DFT results

clean Sb-terminated Si(001)-(2×1), neutral Sb atom on Si's site, surface supercell of 2.36 nm²
functional: r2SCAN+rVV10
mean length of the Sb atom's bonds to the host (in the second atomic layer): 2.73 Å
mean length of the Sb atom's bonds to the host (in the third atomic layer (between the dimer rows)): 2.59 Å
mean length of the Sb atom's bonds to the host (in the fourth atomic layer (between the dimer rows)): 2.58 Å
mean length of the Sb atom's bonds to the host (in the fourth atomic layer (under a dimer row)): 2.54 Å
mean length of the Sb atom's bonds to the host (in the sixth atomic layer): 2.56 Å
mean length of the Sb atom's bonds to the host (in the ninth atomic layer): 2.56 Å